Simulation summary

## orthorhombic Ag2SeO4(011) with an orthorhombic SrNbO3(100) overlayer
r2SCAN+rVV10 results
shortest interfacial contact distance: 1.82 Å
interface dipole potential step ΔV: -2.41 eV